First-principles data

Q: What does DFT (r2SCAN) give for monoclinic PbLiRbBr4 (P21/m, No. 11)?
A: The r2SCAN gap without the coupling is 3.82 eV.

Q: What does DFT (r2SCAN) give for KNi(N2HS2)(CN)2 (P21/c)?
A: The r2SCAN gap without the coupling is 1.66 eV.

Task: estimate the DFT (r2SCAN) result for monoclinic Sc3BiS6 (P21/m, No. 11).
Answer: r2SCAN gap without the coupling 1.84 eV

Task: estimate the DFT (r2SCAN) result for trigonal Ac2SeS2 (P-3m1, No. 164).
Answer: r2SCAN gap without the coupling 2.84 eV

Task: estimate the DFT (r2SCAN) result for orthorhombic NO3Br (P212121, No. 19).
Answer: r2SCAN gap without the coupling 2.50 eV

Task: estimate the DFT (r2SCAN) result for monoclinic KRbGeSeS2 (C2/m, No. 12).
Answer: r2SCAN gap without the coupling 2.20 eV

Task: estimate the DFT (r2SCAN) result for Tl3Cd2SnF9 (P-3m1).
Answer: r2SCAN gap without the coupling 2.41 eV

Q: What does DFT (r2SCAN) give for C6H8Cl8N4Pt (Pnnm)?
A: The r2SCAN gap without the coupling is 2.38 eV.

Task: estimate the DFT (r2SCAN) result for trigonal Cr2K2HAsO10 (P32, No. 145).
Answer: r2SCAN gap without the coupling 3.12 eV

Task: estimate the DFT (r2SCAN) result for orthorhombic TaSr3As3O (Pnma, No. 62).
Answer: r2SCAN gap without the coupling 1.57 eV

Q: What does DFT (r2SCAN) give for rhombohedral IrAgTe2 (R-3m, No. 166)?
A: The r2SCAN gap without the coupling is 0.37 eV.

Task: estimate the DFT (r2SCAN) result for AgPd(BF4)F2 (P1).
Answer: r2SCAN gap without the coupling 1.45 eV

Task: estimate the DFT (r2SCAN) result for Sr(OH)Cl·2H2O (P4/nmm).
Answer: r2SCAN gap without the coupling 5.81 eV

Q: What does DFT (r2SCAN) give for rhombohedral Al2TlCsCl8 (R-3, No. 148)?
A: The r2SCAN gap without the coupling is 5.35 eV.

Q: What does DFT (r2SCAN) give for rhombohedral FrIF6 (R-3, No. 148)?
A: The r2SCAN gap without the coupling is 4.41 eV.

Task: estimate the DFT (r2SCAN) result for rhombohedral PtSi64 (R-3m, No. 166).
Answer: r2SCAN gap without the coupling 0.52 eV

Task: estimate the DFT (r2SCAN) result for Sr2SbH (P4/nmm).
Answer: r2SCAN gap without the coupling 1.24 eV

Q: What does DFT (r2SCAN) give for orthorhombic CoAsO4 (Imma, No. 74)?
A: The r2SCAN gap without the coupling is 1.96 eV.

Task: estimate the DFT (r2SCAN) result for monoclinic Rb5H3Cl2 (C2/m, No. 12).
Answer: r2SCAN gap without the coupling 3.56 eV

Task: estimate the DFT (r2SCAN) result for rhombohedral In2ScKBr6 (R-3, No. 148).
Answer: r2SCAN gap without the coupling 2.83 eV

Q: What does DFT (r2SCAN) give for orthorhombic C24H8 (Cmc21, No. 36)?
A: The r2SCAN gap without the coupling is 1.13 eV.

Task: estimate the DFT (r2SCAN) result for tetragonal SnZn2Se4 (I-4, No. 82).
Answer: r2SCAN gap without the coupling 1.28 eV

Task: estimate the DFT (r2SCAN) result for monoclinic Al2SrGe2O8 (C2/c, No. 15).
Answer: r2SCAN gap without the coupling 4.60 eV

Q: What does DFT (r2SCAN) give for rhombohedral SnCaF6 (R-3, No. 148)?
A: The r2SCAN gap without the coupling is 6.70 eV.